Computed values

Ca2Mg2Bi3 (C2/m) by r2SCAN+rVV10 shifted to the HSE06 gap → refractive index extrapolated to infinite wavelength 3.65, high-frequency dielectric constant 13.3, refractive index n (λ = 589 nm) 3.98, optical anisotropy Δn in the long-wavelength limit 0.505, optical anisotropy Δn (589 nm) 0.437, direct absorption edge (α = 1 μm⁻¹) 0.81 eV
NaTiIO6 (P-31c) by r2SCAN shifted to the HSE06 gap → refractive index extrapolated to infinite wavelength 1.92, high-frequency dielectric constant 3.68, refractive index n (λ = 589 nm) 1.97, optical anisotropy Δn in the long-wavelength limit 0.175, optical anisotropy Δn (589 nm) 0.196, constringence 27
C6H10N8O12Sr (C2/c) by r2SCAN+rVV10 shifted to the HSE06 gap → refractive index extrapolated to infinite wavelength 1.86, high-frequency dielectric constant 3.47, refractive index n (λ = 589 nm) 2.00, optical anisotropy Δn in the long-wavelength limit 0.537, optical anisotropy Δn (589 nm) 0.735, constringence 6.6
Cs3HF2 (P-3m1) by r2SCAN+rVV10 shifted to the HSE06 gap → refractive index extrapolated to infinite wavelength 1.60, high-frequency dielectric constant 2.54, refractive index n (λ = 589 nm) 1.62, optical anisotropy Δn in the long-wavelength limit 0.005, optical anisotropy Δn (589 nm) 0.005, constringence 38
BaBiO(AsO4) (P-1) by r2SCAN shifted to the HSE06 gap → refractive index extrapolated to infinite wavelength 1.90, high-frequency dielectric constant 3.59, refractive index n (λ = 589 nm) 1.94, optical anisotropy Δn in the long-wavelength limit 0.050, optical anisotropy Δn (589 nm) 0.057, constringence 31
BaSrCaWO6 (Cm) by r2SCAN shifted to the HSE06 gap → refractive index extrapolated to infinite wavelength 2.03, high-frequency dielectric constant 4.11, refractive index n (λ = 589 nm) 2.08, optical anisotropy Δn in the long-wavelength limit 0.009, optical anisotropy Δn (589 nm) 0.009, constringence 28
Fr2HF (I41/amd) by r2SCAN+rVV10 shifted to the HSE06 gap → refractive index extrapolated to infinite wavelength 1.72, high-frequency dielectric constant 2.97, refractive index n (λ = 589 nm) 1.76, optical anisotropy Δn in the long-wavelength limit 0.026, optical anisotropy Δn (589 nm) 0.036, constringence 22
TlHgBr2F (P21/m) by r2SCAN+rVV10 shifted to the HSE06 gap → refractive index extrapolated to infinite wavelength 2.09, high-frequency dielectric constant 4.38, refractive index n (λ = 589 nm) 2.20, optical anisotropy Δn in the long-wavelength limit 0.051, optical anisotropy Δn (589 nm) 0.061, constringence 12